According to r²SCAN, monoclinic InGaTe3 (C2/m, no. 12) has an a-axis lattice constant of 18.33 angstrom, a unit-cell parameter b of 4.303 angstrom, a lattice parameter c of 8.323 angstrom, a mass density of 5.904 g/cm^3, a mean distance to the closest neighbouring atom of 2.782 angstrom and a conventional unit cell angle β of 103.5 degrees.